Mg4Pd5 (I4/mmm) by DFT-r2SCAN -> net magnetization 0.00 Bohr magnetons per atom
LiBa3 (Pm-3m) by DFT-r2SCAN -> net magnetization 0.09 Bohr magnetons per atom
LiBeSb (P63mc) by DFT-PBE -> net magnetization 0.00 Bohr magnetons per atom
CsB3O5 (Fdd2) by DFT-PBE -> net magnetization 0.00 Bohr magnetons per atom
NaAgO (I4/mmm) by DFT-r2SCAN -> net magnetization 0.00 Bohr magnetons per atom
Mn3Os (P1) by DFT-r2SCAN -> net magnetization 0.16 Bohr magnetons per atom
MnNi2Cu (I4/mmm) by DFT-PBE -> net magnetization 0.00 Bohr magnetons per atom
Sc3Mg2ZrSi4 (Cmcm) by DFT-r2SCAN -> net magnetization 0.00 Bohr magnetons per atom
Ag2CoF5 (C2/c) by DFT-PBEsol -> net magnetization 0.00 Bohr magnetons per atom
PtXeF6 (P-1) by DFT-r2SCAN -> net magnetization 0.25 Bohr magnetons per atom
cubic Laves phase TiBe2 by DFT-r2SCAN -> net magnetization 0.42 Bohr magnetons per atom
Zr6Ir16Si7 (Fm-3m) by DFT-r2SCAN -> net magnetization 0.00 Bohr magnetons per atom
Rb2BaCr2O8 (R-3m) by DFT-r2SCAN -> net magnetization 0.00 Bohr magnetons per atom
YRh2Al3 (P6/mmm) by DFT-r2SCAN -> net magnetization 0.00 Bohr magnetons per atom
matlockite-type BaBrF (P4/nmm) by DFT-r2SCAN -> net magnetization 0.00 Bohr magnetons per atom
Li3B2Cl9 (P21) by r2SCAN+rVV10 -> net magnetization 0.00 Bohr magnetons per atom
Ba4Cu3ReO12 (R-3m) by DFT-PBEsol -> net magnetization 0.00 Bohr magnetons per atom
Sm4ThCo2B6 (R-3m) by DFT-r2SCAN (remark: 4f moments left out) -> net magnetization 0.00 Bohr magnetons per atom
CsCo2Se2 (I4/mmm) by DFT-PBEsol (remark: the magnetic order is undecided) -> net magnetization 0.34 Bohr magnetons per atom
Li2Fe2MoO5 (P1) by r2SCAN+U -> net magnetization 0.00 Bohr magnetons per atom
SbBO2F2 (P4bm) by r2SCAN+D4 -> net magnetization 0.00 Bohr magnetons per atom
BaYCu2O5 (P4/mmm) by DFT-r2SCAN -> net magnetization 0.00 Bohr magnetons per atom
GdBi2 (C2/m) by DFT-r2SCAN -> net magnetization 0.00 Bohr magnetons per atom
CoPtS2Br2 (P-3m1) by r2SCAN+rVV10 (remark: the magnetic order is undecided) -> net magnetization 0.50 Bohr magnetons per atom